{"compound": "cubic gold (Au)", "space_group": "#225", "system": "[111] tensile deformation with full transverse and shear relaxation", "method": "r2SCAN", "remark": "past the first instability in r2SCAN", "stiffness of the softest long-wavelength acoustic wave (at 7.5% tensile strain) [GPa]": -5.9, "stiffness of the softest long-wavelength acoustic wave (at 10% tensile strain) [GPa]": -10.0, "stiffness of the softest long-wavelength acoustic wave (at 15% tensile strain) [GPa]": -13.3}
{"compound": "SiC", "space_group": "P63mc", "system": "4H polytype, in shear on (11-22) along [-1-123], other stresses relaxed", "method": "r2SCAN", "stiffness of the softest long-wavelength acoustic wave (at 28% shear strain) [GPa]": 38.9}
{"compound": "cubic silicon (Si)", "space_group": "#227", "system": "[111] tensile test at a constant confining pressure of 8 GPa, other stresses relaxed, stress and strain measured from the hydrostatically compressed state", "method": "r2SCAN", "stiffness of the softest long-wavelength acoustic wave (at 17.5% tensile strain) [GPa]": 24.0}
{"compound": "hexagonal aluminum nitride (AlN)", "space_group": "#186", "system": "wurtzite, uniaxial compression along [2-1-10], all other stress components relaxed", "method": "r2SCAN", "remark": "past the first instability in r2SCAN", "stiffness of the softest long-wavelength acoustic wave (at 16% compressive strain) [GPa]": -29.6, "stiffness of the softest long-wavelength acoustic wave (at 18% compressive strain) [GPa]": -66.0, "stiffness of the softest long-wavelength acoustic wave (at 28% compressive strain) [GPa]": -353.7}
{"compound": "Ga2O3", "space_group": "C2/m", "system": "β-gallia-type structure, axes b < c < a, β = 104°, in uniaxial strain normal to (001), lateral lattice held", "method": "r2SCAN", "stiffness of the softest long-wavelength acoustic wave (at 7.5% tensile strain) [GPa]": 16.2, "stiffness of the softest long-wavelength acoustic wave (at 9% tensile strain) [GPa]": 4.4}
{"compound": "hexagonal gallium nitride (GaN)", "space_group": "#186", "system": "wurtzite-type, equal biaxial tensile strain parallel to (11-20), out-of-plane lattice parameter optimized", "method": "r2SCAN", "remark": "past the first instability in r2SCAN", "stiffness of the softest long-wavelength acoustic wave (at 14% biaxial strain) [GPa]": -54.0}
{"compound": "RuAl", "space_group": "Pm-3m", "system": "in hydrostatic tension", "method": "r2SCAN", "remark": "run without spin, though a magnetic state lies lower at the highest stress", "stiffness of the softest long-wavelength acoustic wave (at 8% mean linear strain) [GPa]": 47.0, "stiffness of the softest long-wavelength acoustic wave (at 10% mean linear strain) [GPa]": 40.2}
{"compound": "cubic tantalum (Ta)", "space_group": "#229", "system": "under (112)[-1-11] shear, all other stress components relaxed", "method": "r2SCAN", "stiffness of the softest long-wavelength acoustic wave (at 10.5% shear strain) [GPa]": 28.9, "stiffness of the softest long-wavelength acoustic wave (at 14% shear strain) [GPa]": 15.1}
{"compound": "cubic cobalt disilicide (CoSi2)", "space_group": "#225", "system": "fluorite structure, [100] tension superimposed on a constant hydrostatic tension of 2 GPa, other stress components relaxed, stress and strain relative to the hydrostatic state", "method": "r2SCAN", "remark": "run without spin, though a magnetic state lies lower at the highest stress; past the first instability in r2SCAN", "stiffness of the softest long-wavelength acoustic wave (at 15% tensile strain) [GPa]": 12.5, "stiffness of the softest long-wavelength acoustic wave (at 17.5% tensile strain) [GPa]": 8.4, "stiffness of the softest long-wavelength acoustic wave (at 20% tensile strain) [GPa]": 10.1, "stiffness of the softest long-wavelength acoustic wave (at 30% tensile strain) [GPa]": 53.5, "stiffness of the softest long-wavelength acoustic wave (at 47.5% tensile strain) [GPa]": 10.5}
{"compound": "cubic iridium (Ir)", "space_group": "#225", "system": "under (110)[1-10] shear, all other stress components relaxed", "method": "r2SCAN", "remark": "past the first instability in r2SCAN", "stiffness of the softest long-wavelength acoustic wave (at 14% shear strain) [GPa]": 123.8, "stiffness of the softest long-wavelength acoustic wave (at 24.5% shear strain) [GPa]": -76.6}
{"compound": "cubic carbon (C)", "space_group": "#227", "system": "uniaxial strain εzz, z ⊥ (100), εxx = εyy = εxy = 0", "method": "r2SCAN", "remark": "past the first instability in r2SCAN", "stiffness of the softest long-wavelength acoustic wave (at 33% tensile strain) [GPa]": -19.2}
{"compound": "cubic gallium arsenide (GaAs)", "space_group": "#216", "system": "[100] tensile test at a constant confining pressure of 8 GPa, other stresses relaxed, stress and strain measured from the hydrostatically compressed state", "method": "r2SCAN", "stiffness of the softest long-wavelength acoustic wave (at 17.5% tensile strain) [GPa]": 7.0, "stiffness of the softest long-wavelength acoustic wave (at 25% tensile strain) [GPa]": -0.1}
{"compound": "tetragonal zirconium dioxide (ZrO2)", "space_group": "#137", "system": "tetragonal structure, in shear on (010) along [100], other stresses relaxed", "method": "r2SCAN", "remark": "past the first instability in r2SCAN", "stiffness of the softest long-wavelength acoustic wave (at 10.5% shear strain) [GPa]": -34.1, "stiffness of the softest long-wavelength acoustic wave (at 17.5% shear strain) [GPa]": -5018.3}
{"compound": "TaN", "space_group": "P-6m2", "system": "WC-type structure, in tension along [10-11], other stresses relaxed", "method": "r2SCAN", "stiffness of the softest long-wavelength acoustic wave (at 10% tensile strain) [GPa]": 57.7}
{"compound": "cubic rhodium metal (Rh)", "space_group": "#225", "system": "uniaxial tension along [100] superimposed on a constant hydrostatic tensile stress of 2 GPa, other stress components relaxed, stress and strain relative to the hydrostatic state", "method": "r2SCAN", "remark": "run without spin, though a magnetic state lies lower at the highest stress", "stiffness of the softest long-wavelength acoustic wave (at 10% tensile strain) [GPa]": 77.1}
{"compound": "cubic platinum dialuminide (PtAl2)", "space_group": "#225", "system": "cubic fluorite phase, [100] tensile loading, zero lateral and shear stresses", "method": "r2SCAN", "stiffness of the softest long-wavelength acoustic wave (at 7.5% tensile strain) [GPa]": 9.5}
{"compound": "Al2O3", "space_group": "R-3c", "system": "corundum-type structure, in shear on (0001) along [-1100], other stresses relaxed", "method": "r2SCAN", "remark": "past the first instability in r2SCAN", "stiffness of the softest long-wavelength acoustic wave (at 21% shear strain) [GPa]": 23.9}
{"compound": "cubic platinum (Pt)", "space_group": "#225", "system": "under (001)[110] shear, all other stress components relaxed", "method": "r2SCAN", "remark": "a lower, probably false magnetic state was set aside; past the first instability in r2SCAN", "stiffness of the softest long-wavelength acoustic wave (at 7% shear strain) [GPa]": -12.6, "stiffness of the softest long-wavelength acoustic wave (at 10.5% shear strain) [GPa]": -19.3, "stiffness of the softest long-wavelength acoustic wave (at 12.2% shear strain) [GPa]": -21.6}
{"compound": "cubic germanium (Ge)", "space_group": "#227", "system": "compression ∥ [111], all other σij = 0", "method": "r2SCAN", "stiffness of the softest long-wavelength acoustic wave (at 16% compressive strain) [GPa]": 9.8}
{"compound": "cubic boron arsenide (BAs)", "space_group": "#216", "system": "[110] tensile deformation with full transverse and shear relaxation", "method": "r2SCAN", "stiffness of the softest long-wavelength acoustic wave (at 20% tensile strain) [GPa]": 23.3}
{"compound": "cubic nickel (Ni)", "space_group": "#225", "system": "[110] tensile deformation with full transverse and shear relaxation", "method": "PBEsol", "stiffness of the softest long-wavelength acoustic wave (at 7.5% tensile strain) [GPa]": 8.9}
{"compound": "Al", "space_group": "Fm-3m", "system": "under a constant hydrostatic pressure of 4 GPa, in shear on (111) along [11-2], other stresses relaxed, stress and strain counted from the hydrostatic state", "method": "r2SCAN", "remark": "past the first instability in r2SCAN", "stiffness of the softest long-wavelength acoustic wave (at 17.5% shear strain) [GPa]": 5.7}
{"compound": "rhombohedral lithium tantalate (LiTaO3)", "space_group": "#161", "system": "LiNbO3-type, uniaxial compression along [0001], other stress components relaxed", "method": "r2SCAN", "stiffness of the softest long-wavelength acoustic wave (at 12% compressive strain) [GPa]": 59.7}
{"compound": "cubic titanium nitride (TiN)", "space_group": "#225", "system": "under equibiaxial tensile strain in the (100) plane, relaxed along the normal", "method": "r2SCAN", "stiffness of the softest long-wavelength acoustic wave (at 4% biaxial strain) [GPa]": 144.0}
{"compound": "cubic magnesium oxide (MgO)", "space_group": "#225", "system": "[111] tensile deformation with full transverse and shear relaxation", "method": "r2SCAN", "stiffness of the softest long-wavelength acoustic wave (at 15% tensile strain) [GPa]": 9.9}
{"compound": "Si3N4", "space_group": "P63/m", "system": "β-Si3N4-type structure, in tension along [2-1-13], other stresses relaxed", "method": "r2SCAN", "stiffness of the softest long-wavelength acoustic wave (at 19.2% tensile strain) [GPa]": 27.9}
{"compound": "cubic indium phosphide (InP)", "space_group": "#216", "system": "uniaxial strain εzz, z ⊥ (110), εxx = εyy = εxy = 0", "method": "r2SCAN", "stiffness of the softest long-wavelength acoustic wave (at 21% tensile strain) [GPa]": 8.5}
{"compound": "tetragonal intermetallic Ru2Al3", "space_group": "#139", "system": "Os2Al3-type phase, stretched in the [100] direction under uniaxial stress conditions", "method": "r2SCAN", "stiffness of the softest long-wavelength acoustic wave (at 12.5% tensile strain) [GPa]": 30.7}
{"compound": "hexagonal ruthenium (Ru)", "space_group": "#194", "system": "uniaxial tension along [0001] superimposed on a constant hydrostatic tensile stress of 2 GPa, other stress components relaxed, stress and strain relative to the hydrostatic state", "method": "r2SCAN", "stiffness of the softest long-wavelength acoustic wave (at 5% tensile strain) [GPa]": 142.6}
{"compound": "tetragonal molybdenum disilicide (MoSi2)", "space_group": "#139", "system": "C11b phase, under uniaxial compressive stress along [110]", "method": "r2SCAN", "stiffness of the softest long-wavelength acoustic wave (at 10% compressive strain) [GPa]": 127.7, "stiffness of the softest long-wavelength acoustic wave (at 14% compressive strain) [GPa]": 107.4}
{"compound": "cubic molybdenum (Mo)", "space_group": "#229", "system": "[110] tensile deformation with full transverse and shear relaxation", "method": "r2SCAN", "stiffness of the softest long-wavelength acoustic wave (at 15% tensile strain) [GPa]": 29.4, "stiffness of the softest long-wavelength acoustic wave (at 20% tensile strain) [GPa]": 13.6}
{"compound": "cubic copper (Cu)", "space_group": "#225", "system": "uniaxial tension along [111] superimposed on a constant hydrostatic tensile stress of 2 GPa, other stress components relaxed, stress and strain relative to the hydrostatic state", "method": "r2SCAN", "stiffness of the softest long-wavelength acoustic wave (at 10% tensile strain) [GPa]": 4.1}